Formula  Space group  System  Theory  Remark  Result
dried a-SiO$_2$ with strained, exposed Si atoms and 1.4 free OH groups per nm²  -  Si atom (bonded to 3 C and N) of intact adsorbed SiMe3(NMe2), 0.69 nm⁻² coverage  r2SCAN+rVV10  one small patch, and a learned potential made the glass; the surface is metastable, as it has a lower form  shortest Si–C bond 1.85 Å; maximum bond distance r$_{max}$(Si–C) 1.87 Å; bond length d(Si-N) 1.87 Å; z coordinate relative to the highest non-hydrogen atom of the slab without adsorbate 1.4 Å
near-interface interstitial O atom in the Al$_2$O$_3$-on-GaN(0001) stack  -  3.1 Å into the amorphous Al2O3 from interface 1, the Ga face, (0001), of GaN against Al2O3, bonded to 2 Al + 1 O at charge 0, bonded to 3 Al at charge -2  HISS  one site in one model; the same calculation in HSE06 missed its lab check  E$_t$ − E$_v$ (0/-2), GaN 1.40 eV
a free-standing (100) film of 6 cation layers cut from polar orthorhombic (Pca21) Hf0.5Zr0.5O2  -  polar axis c, Hf and Zr in alternate planes, with 2 × (O replaced by 2 F) on each face per 26 Å² cell  r2SCAN+rVV10  not checked against measurements  effective coordination number CN_eff for cation plane 1, starting from the surface with positive polarization charge 6.6; effective coordination number CN_eff for cation plane 2, starting from the surface with positive polarization charge 6.8; effective coordination number CN_eff for cation plane 3, starting from the surface with positive polarization charge 6.8; effective coordination number CN_eff for cation plane 4, starting from the surface with positive polarization charge 6.8; effective coordination number CN_eff for cation plane 5, starting from the surface with positive polarization charge 6.8; effective coordination number CN_eff for cation plane 6, starting from the surface with positive polarization charge 6.5
diamond cubic Si  -  Ru in an interstitial position, charge -1, spin 1/2, about D2d symmetry, nucleus: Si with 4 Si at 2.35 to 2.36 Å, 4.51 Å from the atom with the most spin, mean of 8 alike  r2SCAN on HSE06 geometries  the isotropic part lacks core polarization  isotropic hyperfine constant a(²⁹Si) -18.4 MHz; b(²⁹Si) (A∥ = a + 2b) -1.52 MHz
non-crystalline Ga$_2$O$_3$  -  Ga atom (bonded to 4 O at 1.82 to 1.87 Å) (the 3rd highest in coupling of 3 such), no defects, quench #2  DFT-r2SCAN  such values missed their lab check; a learned potential made the glass  NQCC C_Q for Ga-71 -16.1 MHz; quadrupolar asymmetry parameter η$_Q$ 0.81
non-crystalline In-Zn oxide of metal composition In:Zn = 1:5  -  H atom (of a hydroxyl; nearest O at 0.968 and 2.65 Å; its O has Zn at 1.98 Å (which has 4 O), Zn at 2.00 Å (4 O), Zn at 2.13 Å (4 O)) at interstitial H (charge +1; as a hydroxyl; nearest metals Zn at 2.5 Å, Zn at 2.5 Å, Zn at 2.6 Å, Zn at 2.7 Å and Zn at 2.8 Å)  LAK on r2SCAN geometries  such values missed their lab check, which had only other elements; a learned potential made the glass; includes a lasting rearrangement of the glass  nuclear quadrupole coupling constant C_Q of ²H 0.300 MHz; quadrupolar asymmetry parameter η$_Q$ 0.01
perovskite-phase SrTiO$_3$ with Ca occupying 4 of the Sr sites in 8 formula units  -  one quasi-random cell, (110) film clamped to the lattice of SrRuO3, space group P1, pseudocubic axes a ≤ b  PBEsol on r2SCAN+rVV10 geometries  not checked against measurements; functionals give different space groups; for one orientation of the dopants  ⟨Z*$_{aa}$⟩ of Sr 2.52 e; mean Sr BEC along b 2.65 e; average dynamical effective charge of strontium in the c direction 2.49 e; ⟨Z*$_{aa}$⟩ of Ca 2.51 e; mean Ca BEC along b 2.49 e; average dynamical effective charge of calcium in the c direction 2.58 e
Ru segregated to the Σ3(110) twist grain boundary of bcc Mo  -  solute coverage of one atom per 0.84 nm²  DFT-PBEsol  the same calculation in r2SCAN missed its lab check  segregation energy at the preferred site with respect to the substitutional position in bulk Mo (negative = exothermic) -0.40 eV
wurtzite Al$_{0.83}$Sc$_{0.17}$N alloyed with Y at 8.33% of the cation sites  -  cell and ions relaxed to zero stress, single Al$_{36}$Sc$_8$Y$_4$N$_{48}$ SQS cell  r2SCAN+rVV10  -  effective coordination number around Al 4.0; average bond length of Al 1.908 Å; effective coordination number around Y 4.1; average bond length of Y 2.195 Å; effective coordination number around Sc 3.9; average bond length of Sc 2.075 Å
gas-phase reaction Al(N(CH3)2)2(iPr-amd) → Al(CH3CH(CH3)NC(CH2)NCH(CH3)CH3)(N(CH3)2) + HN(CH3)2  -  iPr-amd: N,N'-diisopropylacetamidinate  ωB97M-V//PBE0-D3(BJ)  this method missed its lab check on main-group barriers; the saddle lies below the separated products  enthalpy of activation at 298 K for a single step 171.4 kJ mol⁻¹
C-segregated Mo(110)/Ti(0001) coincidence interface  -  areal solute density 1/1.05 nm⁻², commensurate 15:14 surface cells, θ = 0.4°, ε(Ti) = 1.4%, -0.6%  DFT-PBEsol  the same calculation in r2SCAN missed its lab check; an idealized interface, with no sites tried inside the Ti; the partner has distorted  Rice-Wang strengthening energy per solute atom (positive = strengthening, negative = embrittling), solute remaining on the Ti surface 0.60 eV
AlSb  F$\bar{4}$3m  Ga at the Al position, neutral point defects, number density 1·10²⁰ cm⁻³  HSE06 (partly with r2SCAN force constants) + T-matrix and Boltzmann transport  the same calculation in r2SCAN missed its lab check  average inverse relaxation time for phonon-defect scattering at 0.5 THz 0.0083 ns⁻¹; average inverse relaxation time for phonon-defect scattering at 1 THz 0.20 ns⁻¹; average inverse relaxation time for phonon-defect scattering at 1.5 THz 3.3 ns⁻¹; average inverse relaxation time for phonon-defect scattering at 2 THz 16 ns⁻¹; average inverse relaxation time for phonon-defect scattering at 3 THz 8.8 ns⁻¹
wurtzite GaN  P63mc  As on Ga's site, charge +2, no free-carrier scattering, averaged over directions  PBEsol (partly with r2SCAN force constants) + T-matrix and Boltzmann transport  the same calculation in r2SCAN missed its lab check on dopants that give free carriers; the defect's scattering is probably a little low  lattice thermal conductivity (LTC) with 1 × 10^17 defects/cm^3 at room temperature 224 W/(m K); lattice thermal conductivity κ$_L$ (300 K, 1e18 defects/cm³) 223 W/(m K); phonon contribution to the thermal conductivity at room temperature with 1 × 10¹⁹ defects per cm³ 214 W/(m K); phonon thermal conductivity at room temperature and a defect density of 1 × 10²⁰ cm⁻³ 168 W/(m K); lattice thermal conductivity at room temperature for a defect concentration of 1 × 10²¹ cm⁻³ 96.2 W/(m K)
clean (101) face of TiO$_2$ in the anatase structure  -  surface Ti atom (bonded to 5 O, and to Cl of the adsorbate; 0.7 Å below the adsorbate-free surface's top heavy atom) beside intact adsorbed MoO2Cl2, 0.86 nm⁻² coverage  r2SCAN on r2SCAN+rVV10 geometries  partly dissociated, with a bond stretched by over 18%  initial-state Bader charge of Ti (no core hole) 2.30 e; Bader charge on Ti in the core-hole state, including the charge of the hole 2.07 e
non-crystalline In-Ga oxide of metal composition In:Ga = 3:1  -  O atom (bonded to 2 In and 1 Ga; 3.41 Å from the defect) at interstitial H (charge -1; as a hydroxyl; nearest metals In at 2.5 Å, In at 2.7 Å, In at 2.7 Å, In at 2.7 Å and In at 2.8 Å)  HSE06 on r2SCAN geometries  such values missed their lab check; a learned potential made the glass; it may ionize in a larger cell; metals trap two of the electrons, and in HSE06 such forms are almost never as stable as charge +1  ¹⁷O quadrupole coupling C_Q (eQV_zz/h) 4.72 MHz
clean Ru(0001) surface  -  RuO4 adsorbed on a full inhibitor layer of aniline (bound by aniline → C6H6N* + ½ H2; 1.9 per nm²), 1.57 nm² supercell  r2SCAN+rVV10  not checked against measurements  E$_{ads}$ of the molecule (negative = bound) -4.75 eV
clean W(110) surface  -  reaction [C2H3O2]* + AlMe2(OiPr) → Me* + [C2H3O2]AlMe(OiPr)* (AlMe2(OiPr) = isopropoxodimethylaluminium) at a full inhibitor layer of acetic acid (bound by AcOH → C2H3O2* + ½ H2; 7.4 per nm²), 1.48 nm² supercell, gas pressure 10 Pa  transition-state theory on rev-vdW-DF2//r2SCAN+rVV10  not checked against measurements; a higher saddle may lie on the way; from a constrained structure, not a true saddle; the product can fall back, so it assumes a further step that takes 1 s; with estimated vibrations  common logarithm of the net per-site reaction rate in s⁻¹ at 150 °C, competition from other reactions ignored -22.8; common logarithm of the net per-site reaction rate in s⁻¹ at 250 °C, competition from other reactions ignored -21.4; common logarithm of the net per-site reaction rate in s⁻¹ at 350 °C, competition from other reactions ignored -20.5
ZnTe  F$\bar{4}$3m  C at the Zn position  r2SCAN+rVV10 with HSE06 band edges  a charge may not be stable; a further charge may be stable  most positive stable charge state 2 e
HF$_2$⁻ attack on a B(OH)$_2$-NHSiH$_3$ cluster representing SiBN with B–N bond rupture in aqueous medium  -  associative attack at 1 molar etchant, with 3 more water molecules included explicitly  ωB97M-V/C-PCM//B3LYP-D4  this method missed its lab check  ΔG$_{PC}$ relative to isolated reactants (T = 25 °C) 11.7 kJ mol⁻¹
ZnInGaO$_4$  R3m  Mg at the In position, ordered model, q = +1  DFT-r2SCAN  -  distance between Mg and its 2 nearest O neighbours 2.01 Å; force constant k of the Mg–O stretch (2 nearest O atoms) 4.5 eV/Å²; distance from Mg to each of its 3rd to 4th closest O neighbors 2.09 Å; k$_{stretch}$(Mg–O) for the 3rd–4th nearest O 3.0 eV/Å²; distance between Mg and its 5th closest O neighbour 2.17 Å; bond-stretching force constant k between Mg and its 5th closest O atom 0.6 eV/Å²
fluorine-on-oxygen substitutional defect in amorphous indium-gallium-zinc oxide (In:Ga:Zn molar ratio of 2:1:3)  -  O site with bond lengths of 1.98, 2.08 Å (O–Zn) and 2.17, 2.22 Å (O–In) before defect formation, ε$_F$ at the CBM, μ = ½E(F$_2$) and ½E(O$_2$)  DFT-HSE06  a learned potential made the glass; not checked against measurements; one site in one model; in a larger cell the conduction band may take its electrons  ΔE$_f$ (charge -1) 1.22 eV
GaAs(110), with one OH on each top Ga and one H on each top As  -  etch step *Ga + *AsH2 + HF(g) → *Ga-F + AsH3(g) (HF turning AsH2 into AsH3; once the site has reacted with 1 HF), 1.35 nm² cell  ωB97M-V//r2SCAN+rVV10  not checked against measurements; a higher saddle may lie on the way; a lower path may exist; a surface atom is also pulled from its site; the saddle covers only a later part of the step; the saddle covers only part of the step; the surface is metastable, as it has a lower form  reverse reaction barrier with the products still adsorbed 0.35 eV
Ge dangling bond bonded to two Si atoms and one Ge atom near the interface between SiO$_2$ and fully relaxed Si$_{0.5}$Ge$_{0.5}$(001)  -  0.9 Å into the Si0.5Ge0.5 from interface 1, total charge 0, reaction: Ge• + H2 → Ge-H + H  DFT-HSE06  one path at one site in one model; the released atom ends up bonded, not free; this method missed its lab check  activation barrier in the forward direction 1.39 eV; energy of the transition state relative to the final state 1.23 eV; energy difference between final and initial states, E$_f$ − E$_i$ 0.16 eV
IrSi  Pnma  Ir self-interstitial  DFT-r2SCAN  not checked against measurements; the perfect crystal would probably distort at 0 K; a lower path may exist; the crystal distorts easily, so it may depend on the cell  pressure derivative of the migration enthalpy, ∂H$_m$/∂p, for hops along c 2.0 Å3; Vineyard prefactor of the jump rate, c-axis hop 42 THz; unstable-mode frequency (magnitude) at the saddle point for diffusion along [001] 2.0 THz